First-principles data

DFT (r2SCAN) run on Zr7Cu2Te2 (zirconium copper telluride) in Imm2 finished: shear modulus μ = 49 GPa, Young modulus = 127 GPa
DFT (r2SCAN) run on LiScTl in P-6m2 finished: shear modulus μ = 32.6 GPa, Young modulus = 81 GPa
DFT (r2SCAN) run on B2CaO4 in C2/c finished: shear modulus μ = 40 GPa, Young modulus = 104 GPa
DFT (r2SCAN) run on DyPtSn intermetallic in P-62m finished: shear modulus μ = 60.1 GPa, Young modulus = 155 GPa
r2SCAN+rVV10 run on NdReB2O8 in P-1 finished: shear modulus μ = 24 GPa, Young modulus = 60 GPa
DFT (r2SCAN) run on Hf6CoSb2 in P-62m finished: shear modulus μ = 78 GPa, Young modulus = 196 GPa
DFT (r2SCAN) run on SrPtZn2 in Cmcm finished: shear modulus μ = 21 GPa, Young modulus = 55 GPa
r2SCAN+rVV10 run on Na2O2 (sodium oxide) in P-62m finished: shear modulus μ = 36 GPa, Young modulus = 91 GPa
DFT (PBE) run on Gd2MgPd2 in P4/mbm finished: shear modulus μ = 24.6 GPa, Young modulus = 66 GPa
r2SCAN+rVV10 run on BaCu3O4 (barium copper oxide) in Cmmm finished: shear modulus μ = 41 GPa, Young modulus = 107 GPa
DFT (r2SCAN) run on Nb2Re in I4/mmm finished: shear modulus μ = 111 GPa, Young modulus = 289 GPa
DFT (r2SCAN) run on Pd5Bi intermetallic in Cmme finished: shear modulus μ = 36 GPa, Young modulus = 100 GPa
r2SCAN+rVV10 run on GeLi2SrTe4 in I-42m finished: shear modulus μ = 15 GPa, Young modulus = 39 GPa
r2SCAN+rVV10 run on BrKO4Si2 in R-3m finished: shear modulus μ = 14 GPa, Young modulus = 38 GPa
DFT (r2SCAN) run on Ir3Hg2Zn in P4/mmm finished: shear modulus μ = 52 GPa, Young modulus = 143 GPa
DFT (r2SCAN) run on Os2CrGe in Fm-3m finished: shear modulus μ = 157 GPa, Young modulus = 398 GPa
r2SCAN+rVV10 run on CaAgUCl6 in P-3 finished: shear modulus μ = 19 GPa, Young modulus = 51 GPa
DFT (r2SCAN) run on Zr2TcCo intermetallic in Fm-3m finished: shear modulus μ = 73 GPa, Young modulus = 189 GPa
DFT (r2SCAN) run on Ba5H2O10 in P1 finished: shear modulus μ = 31.9 GPa, Young modulus = 82.2 GPa
r2SCAN+rVV10 run on Tl2PbBr4 (thallium lead bromide) in Pbam finished: shear modulus μ = 7 GPa, Young modulus = 18.8 GPa
r2SCAN+U run on Lu2CoRhO6 in P21/c finished: shear modulus μ = 96 GPa, Young modulus = 253 GPa
r2SCAN+rVV10 run on C6CoCs2N6Na in Fm-3m finished: shear modulus μ = 8 GPa, Young modulus = 21 GPa
DFT (PBE) run on DyNiB4 (dysprosium nickel boride) in Cmmm finished: shear modulus μ = 147 GPa, Young modulus = 354 GPa
DFT (r2SCAN) run on BaLaHg4 in P6/mmm finished: shear modulus μ = 13 GPa, Young modulus = 36 GPa